First-principles data

[PET-OMat-S (machine-learned potential)] CaYS2 (space group R-3m), Pb(Ca) center, on 1 of 7 sublattice sites: energy of substitution = 3.91 eV
[PET-OMat-S (machine-learned potential)] Mo2V2S7Se (space group P1), Br(S) center (site 1 of 7), on 1 of 14 sublattice sites (remark: doubtful: it includes the strain energy of another functional's geometry): energy of substitution = 0.06 eV
[GGA-PBEsol] BaRh6Si4 (space group P-6m2), Pb(Si) center (9-fold site), on 1 of 12 sublattice sites: energy of substitution = 3.82 eV
[r²SCAN] Ca3Ni2Zn2Sb4 (space group P-3m1), Hg(Zn) center, on 1 of 6 sublattice sites: energy of substitution = 0.66 eV
[vdW-DF3-opt2] Ca2Rh3Zn (space group R-3m), Ga substituting for Zn, 1 in 4 (remark: doubtful: it includes the strain energy of another functional's geometry): energy of substitution = -0.71 eV
[SevenNet-0 (machine-learned potential)] BaIr2Ga9 (space group P6/mmm), Ru(Ir) center, on 1 of 4 sublattice sites: energy of substitution = 0.13 eV
[GGA-PBEsol] TaMoN (space group P4/nmm), Sb(Mo) center, on 1 of 8 sublattice sites: energy of substitution = 2.82 eV
[HSE] CsFeF4 (space group Pbcm), Rb(Cs) center, on 1 of 4 sublattice sites (remark: not the ground state; doubtful: it includes the strain energy of another functional's geometry): energy of substitution = 0.08 eV
[optPBE-vdW] Hf4AlP (space group I422), Zr(Hf) center, on 1 of 16 sublattice sites (remark: doubtful: it includes the strain energy of another functional's geometry): energy of substitution = -0.10 eV
[r²SCAN] Al8P2As3Sb3 (space group Cm), Se(Sb) center (site 1 of 3), on 1 of 12 sublattice sites (remark: doubtful): energy of substitution = -0.41 eV
[vdW-DF3-opt2] Al4PAs3 (space group I-42m), Sb substituting for P, 1 in 5: energy of substitution = 1.16 eV
[HSE] PbSnS2 (space group R3m), Ga(Sn) center, on 1 of 7 sublattice sites (remark: doubtful: it includes the strain energy of another functional's geometry): energy of substitution = 0.56 eV
[r²SCAN] NbTeBr3 (space group P2/c), As(Te) center, on 1 of 8 sublattice sites (remark: doubtful: it includes the strain energy of another functional's geometry): energy of substitution = 0.58 eV
[r²SCAN] ZrTiPd (space group P4/nmm), W(Zr) center, on 1 of 8 sublattice sites: energy of substitution = 1.26 eV
[GGA-PBEsol] LaZnC (space group C2/m), Au(Zn) center, on 1 of 8 sublattice sites: energy of substitution = -0.76 eV
[r²SCAN] MgNiP2O7 (space group C2), S(O) center (site 1 of 4), on 1 of 21 sublattice sites: energy of substitution = 4.84 eV
[PET-OMat-S (machine-learned potential)] In8P3As2Sb3 (space group Cm), C(P) center (site 1 of 3), on 1 of 9 sublattice sites: energy of substitution = 3.26 eV
[HSE] SrMg6Ge2 (space group P4/mmm), Ga substituting for Ge, 1 in 8: energy of substitution = 0.23 eV
[GGA-PBEsol] CsLiHgSe2 (space group I-4m2), Mg substituting for Li, 1 in 5: energy of substitution = 0.67 eV
[SevenNet-0+D3(BJ) (machine-learned potential)] In6Al2P7Sb (space group R3m), Ru(In) center (site 2 of 6), on 1 of 18 sublattice sites: energy of substitution = -0.04 eV
[r²SCAN] Zr3Fe (space group Cmcm), Mn substituting for Fe, 1 in 6: energy of substitution = 0.25 eV
[BEEF-vdW] ZrNbZn6 (space group P4/mmm), Mg substituting for Zn (next to 4 Nb and 8 Zn), 1 in 24: energy of substitution = 0.35 eV
[GGA-PBEsol] Ca2Cu4GeAs3 (space group C222), Sb(As) center (4-fold site), on 1 of 9 sublattice sites: energy of substitution = 0.41 eV
[SCAN+rVV10] AlNbO4 (aluminum orthoniobate) (space group P2), P(O) center (site 4 of 6), on 1 of 24 sublattice sites (remark: doubtful: it includes the strain energy of another functional's geometry): energy of substitution = 6.38 eV
[PET-OMat-S (machine-learned potential)] beta-ZnP2 (space group P21/c), Cu substituting for Zn (site 1 of 2), 1 in 8: energy of substitution = 0.35 eV
[HSE] BaZnSn (space group P63/mmc), Ga substituting for Zn, 1 in 8: energy of substitution = 0.06 eV
[GGA-PBEsol] CaAu4Cd2 (space group I4/mmm), Pt(Au) center, on 1 of 16 sublattice sites: energy of substitution = -0.01 eV
[r²SCAN] Nb4InC2P (space group P-6m2), S(P) center, on 1 of 4 sublattice sites: energy of substitution = -0.23 eV
[GGA-PBEsol] SrMg2InSn (space group I4mm), Na(Sr) center, on 1 of 9 sublattice sites: energy of substitution = 1.38 eV
[r²SCAN] In2Al2PSb3 (space group P1), Bi(Sb) center (site 2 of 3), on 1 of 12 sublattice sites: energy of substitution = 0.54 eV
[PBEsol+D3(BJ)] CsLiCl2 (space group P4/nmm), Te substituting for Cl (6-fold site), 1 in 16 (remark: doubtful: it includes the strain energy of another functional's geometry): energy of substitution = 4.39 eV
[BLYP] HfGeO4 (space group I41/a), Ir substituting for Hf, 1 in 10 (remark: doubtful: it includes the strain energy of another functional's geometry): energy of substitution = 11.46 eV